Simulation summary

NiTi2O5 [C2/c] by r2SCAN (remark: without LO-TO splitting) => highest zone-center phonon 767 cm-1
Zr₃TiPt₂N [Fd-3m, no. 227] by r2SCAN => shear modulus 92 GPa, Young's modulus 238 GPa
TlCu₃O₂ [F-43m, no. 216] by r2SCAN+U => shear modulus 4 GPa, Young's modulus 11 GPa
ScMgRuH₆ [F-43m, no. 216] by r2SCAN => shear modulus 30 GPa, Young's modulus 80 GPa
Sc₆O₅N [Pmmm, no. 47] by r2SCAN => volume 11.0 Å³/atom
RuOsAl₆ [Cmmm, no. 65] by HSE06 => theoretical band gap 0.63 eV
BaAgTiTaO6 [F-43m], (211) surface by r2SCAN => surface energy 0.95 J/m2
MgBeSe₂(102) [I-42d, no. 122] by r2SCAN+rVV10 => ionization potential 6.33 eV
Cu₂CdGeTe₂S₂ [C2, no. 5] by r2SCAN => electron-phonon coupling λ with 0.05 holes per atom in r2SCAN 0.22, logarithmic mean energy of the phonons that couple with 0.05 holes per atom in r2SCAN 11.4 meV, superconducting temperature by anisotropic theory with 0.05 holes per atom in r2SCAN 0.0 K, superconducting temperature with 0.05 holes per atom in r2SCAN 0.0 K
K₂PdP₂ [Cmcm, no. 63] by TASK => theoretical band gap 0.00 eV
CaIn₂Se₃ [P-3m1, no. 164] by r2SCAN+rVV10 => density 5.52 g/cm³, energy above competing phases 128 meV/atom, cohesive energy 3.69 eV/atom, states at Fermi level 0.17 per eV per atom
CsTaS₃(20-21) [P6₃/mmc, no. 194] by r2SCAN+rVV10 (remark: perhaps lowered by a distortion) => surface energy 0.26 J/m2
NaVO₃ [Cc, no. 9] by DD-RSH-CAM => theoretical excess of the least direct gap over the band gap by DD-RSH-CAM 0.00 eV
BaLaY₃Si₃O₁₃ [P6₃, no. 173], temperature: 300 by Boltzmann equation in PET-MAD, on a structure that the potential relaxed and DFT didn't => share of the lattice thermal conductivity that is tunnelling between modes at 300 K by the Boltzmann equation in a learned potential 28.18 %, share of the heat-carrying phonons' scattering that is by four-phonon collisions at 300 K by the Boltzmann equation in a learned potential 2.4 %, free path beyond which half of the heat is carried at 300 K by the Boltzmann equation in a learned potential 13.7 nm, lattice thermal conductivity along a at 300 K by the Boltzmann equation in a learned potential 1.57 W/(m K), lattice thermal conductivity along b at 300 K by the Boltzmann equation in a learned potential 1.57 W/(m K), lattice thermal conductivity along c at 300 K by the Boltzmann equation in a learned potential 2.16 W/(m K)
Tb₈P₂Se₇ [P-31m, no. 162] by r2SCAN (remark: 4f moments left out) => magnetic moment 0.00 μB/atom
Hf₈O₁₅(001) [P1, no. 1] by r2SCAN => surface energy 1.20 J/m2
LaAuGe [P63mc] by r2SCAN => density 9.46 g/cm³, energy above competing phases -44 meV/atom, cohesive energy 4.72 eV/atom, states at Fermi level 0.19 per eV per atom
BeP₂N₄ [I-42d, no. 122] by HSE06 => theoretical band gap 5.05 eV
Li₆Y₂Mg₁₁ [R-3m, no. 166] by r2SCAN => magnetic moment 0.00 μB/atom
Ta4Fe5Sb4 [P-43m] by r2SCAN => formation energy -0.04 eV/atom
Be2BO2(BO3) [Ima2] by r2SCAN => lattice thermal conductivity in its best direction at 300 K by the Boltzmann equation in r2SCAN 28.47 W/(m K)
SrCuBS₄ [I4/mcm, no. 140] by r2SCAN => volume 22.2 Å³/atom
chalcopyrite BeSiP₂ by HSE06 => formation energy -0.46 eV/atom
NaBe6Al4SbO15 [R3m] by r2SCAN => density 3.87 g/cm³, energy above competing phases 78 meV/atom, cohesive energy 5.91 eV/atom
La₂Zr₂O₅S₂ [I4/mmm, no. 139] by HSE06 => theoretical least direct gap 3.27 eV, theoretical band gap with spin-orbit coupling 3.20 eV
BaCaCd₂Sn₂P₄ [R3m, no. 160], temperature: 300 by derived from AMSET without the carriers' screening of phonons (r2SCAN's bands fitted to HSE06's, with spin-orbit coupling), and from the phonons' Boltzmann equation (r2SCAN+rVV10) => peak figure of merit with holes at 600 K for the lattice scaled from 300 K 0.53
BeSiN₂ [P-4m2, no. 115] by r2SCAN+rVV10 => magnetic moment 0.00 μB/atom
W₇GeSi₄ [P4/nmm, no. 129] by r2SCAN => magnetic moment 0.00 μB/atom
Ti₃CN [R3m, no. 160] by PBEsol (remark: the magnetic order is undecided) => largest atomic moment 0.09 μB, magnetisation 0.08 T, size of the spin polarisation at Fermi level 10 %, lead of parallel spins over the best other order 2 meV per magnetic atom
Ra₂HfO₄ [Pnma, no. 62] by HSE06 => theoretical least direct gap 4.67 eV, density 7.93 g/cm³, energy above competing phases 152 meV/atom
PbNiMn₂O₆ [R-3, no. 148], double counting: following, bands: r2scan, kelvin: 600, wavelength: 633 by r2SCAN+DMFT at 600 K with no U on the anions => paramagnet's gap in DMFT's optics 1.8 eV, reflectance at 633 nm by DMFT 23 %, absorption coefficient at 633 nm by DMFT 3.4 per μm, photon energy at which an insulator's absorption reaches 5 per μm by DMFT 2.0 eV, solar absorptance of an insulator's 200 nm film by DMFT 36 %
ScTaO₄ [I-4m2, no. 119] by r2SCAN => formation energy -3.45 eV/atom